First-principles data

At the PBEsol level, a (101)-cut slab of Cu2Al5 (about 8 Å thick, with Co for the outermost Cu) shows a magnetization M of 0.09 Bohr magnetons per atom.
According to LDA, RhPdNiAl in F-43m has a magnetization M of 0.16 Bohr magnetons per atom.
At the HSEsol level, the (110) facet of FeIrCo4 in Pmmm (8.2 Å film) (remark: not the ground state) shows a magnetization M of 1.97 Bohr magnetons per atom.
At the HSE06 level, U2OsAl3 in P6_3/mmc shows a magnetization M of 0.94 Bohr magnetons per atom.
At the r²SCAN level, MnFe2PdCo2 in P2/m shows a magnetization M of 2.36 Bohr magnetons per atom.
At the PBEsol level, the (100) facet of FeTi2Si2 in P4/mbm (9.0 Å film) shows a magnetization M of 0.15 Bohr magnetons per atom.
According to WC, the (110) facet of VWSn in I4/mmm (4.5 Å film) has a magnetization M of 0.29 Bohr magnetons per atom.
At the r2SCAN+rVV10 level, the (100) facet of ScMnRuSi2 in I-4m2 (3.9 Å film) shows a magnetization M of 0.86 Bohr magnetons per atom.